Task: estimate the PBE0-D3(BJ) result for gaseous Fe(triaz)2 (triaz: 1,3-diisopropyltriazenido).
Answer: R(Fe-N), central atom-ligand 2.031 Å, central Fe atomic charge from intrinsic atomic orbitals 1.12 e and net Bader charge on the Fe center 1.30 e

Task: estimate the ωB97X-D3(BJ) result for gaseous Fe(NO)2 (name: dinitrosyliron).
Answer: Fe–N distance (center to ligand) 1.762 Å and N-Fe-N bond angle 180 degrees